Simulation summary

HSE06 ΔSCF on r²SCAN+rVV10 geometries predicts that a C atom (bonded to 3 H and C; 2.3 Å above the adsorbate-free surface's top heavy atom) of intact adsorbed InEt3 on (101) surface of α-cristobalite SiO2 with a single-silanol density of 4.9 nm⁻² (coverage 0.61 per nm²) (remark: its lab check passed, but had no case like this) has a BE(C 1s) relative to E_vac of the surface prior to adsorption (single-line experimental calibration) of 289.99 eV.